Computed values

antipolar orthorhombic (Pbca) Hf0.5Zr0.5O2 with La on 12.5% of the cation sites and Mo on 6.25% of the cation sites, stress-free, one quasi-random Hf13Zr13La4Mo2O64 cell by r2SCAN+rVV10 → ECN of Mo 5.5, mean bond length of molybdenum atoms 1.927 angstrom, ECN of O 3.1, mean bond length of oxygen atoms 2.130 angstrom